First-principles data

At the DFT-PBEsol level, the rhombohedral GaAl4As3Sb2 (11-20) surface in R3m (4.2 Å thick film) shows a surface energy of 0.54 J/m².
At the DFT-PBEsol level, tetragonal CePt2Si2 in P4/nmm (remark: doubtful) shows a density of states within about 0.2 eV of the Fermi energy of 0.984 states/eV per atom.
According to DFT-PBE, a neutral As-on-Bi antisite (site 2 of 7) in Bi7AsSe4 in P3m1 (36-atom cell) (remark: doubtful) has a density of states within about 0.4 eV of the Fermi energy of 0.453 states/eV per atom.
Experimentally, ZnS (phase not stated) has an ionisation energy of 7.6 eV. At the HSE06+D4 level, the 15R-ZnS (11-20) surface in R3m (5.7 Å thick film) shows an ionization energy of 6.80 eV.